Zn$_6$SnO$_8$ (#225) | AM05 | hole effective mass (harmonic mean over directions) 0.814 mₑ
YRuPdSi$_2$ (#119), neutral H at an interstitial site, 25-atom supercell, referenced to the pure elements | LDA (remark: doubtful: it includes the strain energy of another functional's geometry) | defect formation energy -0.24 eV
BaPbTa$_2$O$_6$ (#65), substitutional S impurity at the O site (6-fold site), 1 of 18 replaced | PBEsol | average DOS within approximately ±0.4 eV of the Fermi level 0.308 states/eV per atom
K2MnHgCl6 (P-1) | r²SCAN (remark: not the ground state) | a-axis length 7.040 angstrom | length of lattice vector b 7.128 angstrom | lattice constant c 7.198 angstrom